Computed values

* Sr3La4O9 (space group Cc): HSE06 N_v*K* (electrons, HSE06) 1, HSE06 electron effective mass along the lightest direction 1.80 m0, HSE06 electron effective mass along the heaviest direction 2.46 m0, minimum vertical separation between the two lowest conduction bands near the CBM (HSE06) 0.05 eV, assured HSE06 conduction-band complexity factor 1, assured conduction-band density of states effective mass at the HSE06 level 2.03 m0
* orthorhombic Sr2ScGaO5: HSE06 N_v*K* (electrons, HSE06) 1, HSE06 electron effective mass along the lightest direction 0.40 m0, HSE06 electron effective mass along the heaviest direction 0.54 m0, minimum vertical separation between the two lowest conduction bands near the CBM (HSE06) 1.09 eV, assured HSE06 conduction-band complexity factor 1, assured conduction-band density of states effective mass at the HSE06 level 0.46 m0
* Ca3CdO4 (space group Cmmm): HSE06 N_v*K* (electrons, HSE06) 1, HSE06 electron effective mass along the lightest direction 0.36 m0, HSE06 electron effective mass along the heaviest direction 0.37 m0, minimum vertical separation between the two lowest conduction bands near the CBM (HSE06) 1.66 eV, assured HSE06 conduction-band complexity factor 1, assured conduction-band density of states effective mass at the HSE06 level 0.36 m0
* Bi6TeO12 (space group R-3): HSE06 N_v*K* (electrons, HSE06) 7.3, HSE06 electron effective mass along the lightest direction 0.58 m0, HSE06 electron effective mass along the heaviest direction 1.71 m0, minimum vertical separation between the two lowest conduction bands near the CBM (HSE06) 0.40 eV, assured HSE06 conduction-band complexity factor 7.3, assured conduction-band density of states effective mass at the HSE06 level 3.89 m0
* Sr3Sc4O9 (space group R3): HSE06 N_v*K* (electrons, HSE06) 0.9, HSE06 electron effective mass along the lightest direction 0.61 m0, HSE06 electron effective mass along the heaviest direction 0.96 m0, minimum vertical separation between the two lowest conduction bands near the CBM (HSE06) 0.67 eV, assured HSE06 conduction-band complexity factor 0.9, assured conduction-band density of states effective mass at the HSE06 level 0.73 m0
* BaSrInNbO6 (space group F-43m): HSE06 N_v*K* (electrons, HSE06) 5.5, HSE06 electron effective mass along the lightest direction 2.69 m0, HSE06 electron effective mass along the heaviest direction 2.69 m0, minimum vertical separation between the two lowest conduction bands near the CBM (HSE06) 0.00 eV, assured HSE06 conduction-band complexity factor 4.9, assured conduction-band density of states effective mass at the HSE06 level 6.37 m0
* TaMo2O6 (space group P42/mnm): HSE06 (remark: without spin-orbit coupling) N_v*K* (electrons, HSE06) 0.9, HSE06 electron effective mass along the lightest direction 1.07 m0, HSE06 electron effective mass along the heaviest direction 1.12 m0, minimum vertical separation between the two lowest conduction bands near the CBM (HSE06) 0.61 eV, assured HSE06 conduction-band complexity factor 0.9, assured conduction-band density of states effective mass at the HSE06 level 0.98 m0
* YAlO3 (space group Pnma): HSE06 N_v*K* (electrons, HSE06) 2.3, HSE06 electron effective mass along the lightest direction 1.06 m0, HSE06 electron effective mass along the heaviest direction 4.32 m0, minimum vertical separation between the two lowest conduction bands near the CBM (HSE06) 0.14 eV, assured HSE06 conduction-band complexity factor 2.3, assured conduction-band density of states effective mass at the HSE06 level 3.33 m0
* Zn2TiO4 (space group P4322): HSE06 N_v*K* (electrons, HSE06) 0.9, HSE06 electron effective mass along the lightest direction 1.36 m0, HSE06 electron effective mass along the heaviest direction 2.12 m0, minimum vertical separation between the two lowest conduction bands near the CBM (HSE06) 0.30 eV, assured HSE06 conduction-band complexity factor 0.9, assured conduction-band density of states effective mass at the HSE06 level 1.68 m0
* Zn2TaN3 (space group Cmc21): HSE06 N_v*K* (electrons, HSE06) 1.1, HSE06 electron effective mass along the lightest direction 0.47 m0, HSE06 electron effective mass along the heaviest direction 1.24 m0, minimum vertical separation between the two lowest conduction bands near the CBM (HSE06) 0.31 eV, assured HSE06 conduction-band complexity factor 1.1, assured conduction-band density of states effective mass at the HSE06 level 0.86 m0
* Ba2SrUO6 (space group R-3): HSE06 N_v*K* (electrons, HSE06) 0.1, minimum vertical separation between the two lowest conduction bands near the CBM (HSE06) 0.64 eV, assured HSE06 conduction-band complexity factor 0.1, assured conduction-band density of states effective mass at the HSE06 level 12.16 m0, smallest vertical energy difference, up to 5 eV, between the electron band and the next band near the conduction band edge in HSE06 0.64 eV
* CaGa4O7 (space group C2/c): HSE06 N_v*K* (electrons, HSE06) 1, HSE06 electron effective mass along the lightest direction 0.37 m0, HSE06 electron effective mass along the heaviest direction 0.39 m0, minimum vertical separation between the two lowest conduction bands near the CBM (HSE06) 2.84 eV, assured HSE06 conduction-band complexity factor 1, assured conduction-band density of states effective mass at the HSE06 level 0.38 m0